Simulation summary

rhombohedral strontium hexafluorosilicate (space group R3̄m) was studied in PBEsol, where its rise of pressure for each kelvin at fixed volume and 300 K by PBEsol equals 4.82 MPa/K.
hexagonal Zr₂HgN (space group P6₃/mmc) was studied in PBEsol, where its rise of pressure for each kelvin at fixed volume and 300 K by PBEsol equals 3.33 MPa/K and its absolute value of the mean linear thermal expansion at 300 K by PBEsol equals 7.6 10⁻⁶/K.
Ti2GeC MAX phase (space group P63/mmc) was studied in PBEsol, where its rise of pressure for each kelvin at fixed volume and 300 K by PBEsol equals 3.82 MPa/K.
Within PBEsol, zinc-blende aluminum phosphide (space group F4̄3m) is found to have a rise of pressure for each kelvin at fixed volume and 300 K by PBEsol of 0.77 MPa/K.